{"compound": "3C-silicon carbide", "system": "Cu replacing Si (Cu_Si), spin magnetic moments of 3 and 2 μB in charge states 0 and -1, respectively", "method": "HSE06 + one-dimensional multiphonon theory", "remark": "the spin is unsure; the carrier changes its orbital on the way; from an extrapolated curve; other routes probably dominate; such values missed their lab check badly, and real capture can be far faster", "direct NMP electron capture cross section, 300 K, charge state 0 [cm²]": 6.1e-18, "direct NMP electron capture cross section, 150 K, charge state 0 [cm²]": 5.3e-18, "direct NMP electron capture cross section, 450 K, charge state 0 [cm²]": 9.1e-18, "direct multiphonon electron capture coefficient at 300 K for the defect in charge state 0 [cm³/s]": 1.3e-10, "local Arrhenius activation energy of the electron-capture cross-section σn at about 300 K, trap charge 0 before capture [eV]": 0.02, "hole trapping cross-section at 300 K, direct multiphonon mechanism, trap charge -1 before capture [cm²]": 3.7e-20}